Simulation summary

A (100) slab of WRhPtNi in I-4m2 (3.8 Å thick layer) was studied in DFT (PBEsol), where its surface energy equals 2.88 J/m2. Within optB88-vdW, the (11-20) surface of TlCdCrCl6 in P312 (13.0 Å film) is found to have an electron affinity of 5.64 eV. Sc2RuNi in P4/mmm was studied in r2SCAN meta-GGA (remark: doubtful), where its mean Fermi velocity equals 4.066 10⁵ m/s. A (100) slab of PtNiGa in C2/m (12.0 Å thick layer) was studied in r2SCAN meta-GGA, where its work function equals 4.83 eV. Within HSE12, NdAlGe2 in P-3m1 (remark: doubtful: it relaxed to a cell whose proportions differ from the given one's by over 8%) is found to have a volume of 23.2 Å³/atom. Within DFT (PBEsol), a neutral Sc monovacancy (V_Sc) in ScZnGaAl in Pmmm (32-atom supercell, referenced to the pure elements) is found to have a defect formation energy of 2.83 eV. An atomically thin sheet of ZrPtSSe3 in Cm (2 ML) was studied in HSE06+D3, where its mean electron mass equals 0.38 m_e. Within r2SCAN meta-GGA, V2W in Fd-3m is found to have a density of states within about 0.4 eV of the Fermi level of 0.584 states/eV per atom. A neutral Pd monovacancy (V_Pd) (site 1 of 4) in Mn2Pd9Al in P4/mmm (48-atom supercell, referenced to the pure elements) was studied in PET-OMat-S (machine-learned potential), where its defect formation energy equals 1.06 eV. Sn substituting for Al in CdAlAsSe in R3m (1 in 7) was studied in r2SCAN meta-GGA, where its substitution energy equals 1.97 eV. Within GFN1-xTB (tight binding), Mo3VS6Se2 in Pm (remark: doubtful: it relaxed to a cell whose proportions differ from the given one's by over 8%) is found to have a density of states within about 0.4 eV of the Fermi level of 0.508 states/eV per atom. Within DFT (PBEsol), a Pt substitutional on Pd (Pt_Pd) in Y3Ir2Pd in C2/m (1 out of 4) is found to have a substitution energy of -0.52 eV. Pt4NiCuAl9 in Cm was studied in vdW-DF2, where its density of states within about 0.4 eV of the Fermi level equals 0.465 states/eV per atom. A thin film exposing the (101) face of ScAgAs2 (approximately 11 Å thick, indexed in the ordered unit cell, with Li on the outermost Ag sites) was studied in TASK, where its density of states within about 0.2 eV of the Fermi level equals 0.333 states/eV per atom. Within r2SCAN meta-GGA, MnCr2SnO6 in R3 (remark: doubtful) is found to have a calculated widest gap near the Fermi level of 1.596 eV and a calculated gap between filled and empty levels of 1.596 eV. Within HISS+SOC, a (101) slab of Ca4SnP in P4/mmm (8.2 Å thick layer) is found to have a density of states within about 0.2 eV of the Fermi level of 0.308 states/eV per atom. Within PET-MAD-S 1.6 (machine-learned potential), NbRhP in Pnma is found to have a volume of 14.3 Å³/atom. A neutral Ti monovacancy (V_Ti) (site 2 of 2) in Ti4GaAlN2 in P-6m2 (cell size N_atoms = 32) was studied in r2SCAN meta-GGA, where its mean outward shift of the defect site's first shell of neighbours equals 0.075 Å and its largest shift of a host atom equals 0.083 Å. HfNb2WSi2 in Fmm2 was studied in PBEsol+DMFT, where its calculated band gap equals 0.00 eV. A (010) slab of FeBi2F8 in C2/m (3.7 Å thick layer) was studied in r²SCAN+rVV10, where its net moment equals 0.36 μB/atom. La3Cu in Pnma was studied in HISS, where its density of states within about 0.4 eV of the Fermi level equals 0.910 states/eV per atom. Sr3CaFePtO8 in Amm2 was studied in r2SCAN meta-GGA, where its volume equals 13.4 Å³/atom. Cs2RbNa15As6 in P31m was studied in r2SCAN meta-GGA, where its density equals 2.655 g/cm³, its mean distance to the nearest neighbour equals 3.022 Å, its lattice constant a equals 8.754 Å, its lattice constant c equals 10.80 Å, its mean distance from Rb to its 11 nearest neighbours equals 3.789 Å and its mean distance from Cs to its 11 nearest neighbours equals 3.824 Å. SrNi2Si2N in I4/mmm was studied in r2SCAN meta-GGA, where its volume equals 14.4 Å³/atom. A neutral F monovacancy (V_F) (site 3 of 6) in a sheet of ZnBi2F12 (cell size N_atoms = 30) was studied in r2SCAN meta-GGA, where its largest spin moment on one atom equals 0.199 μB. Within r2SCAN meta-GGA, InGa2AlP4 in Pm is found to have a lattice constant a of 6.822 Å, a lattice constant b of 3.937 Å and a lattice constant c of 6.835 Å. Within HSE06 hybrid DFT, a neutral Mn antisite on the Hf site (Mn_Hf) in MnHfF6 in Fm-3m (32-atom supercell, referenced to the pure elements) (remark: doubtful: it includes the strain energy of another functional's geometry) is found to have a defect formation energy of 7.90 eV. Within PBEsol+D3(BJ), a (110) slab of CsBeCl3 in C2/m (20.9 Å thick layer) is found to have an ionization energy of 6.44 eV. Within mBEEF, KCu2NbSe4 in Pm is found to have a calculated widest gap near the Fermi level of 1.727 eV and a calculated gap between filled and empty levels of 1.727 eV. Within MACE-MPA-0 (machine-learned potential), NiPtPd4Tl2 in Cmmm is found to have an energy of mixing from PtPd2Tl and NiPd2Tl in the P4/mmm structure of 2.54 meV/atom. Within r²SCAN+SOC, the (010) surface of CeSi in Pnma (3.8 Å film) is found to have a largest spin moment on one atom of 0.992 μB and a largest orbital moment on one atom, in size of 0.205 μB. Within r2SCAN meta-GGA, a neutral Co antisite on the Pt site (Co_Pt) in Ca2CoPtN in P4/mmm (30-atom supercell, referenced to the pure elements) (remark: doubtful: the cells may be in different spin or electronic states, so their differences needn't come from the stated change) is found to have a defect formation energy of 1.74 eV.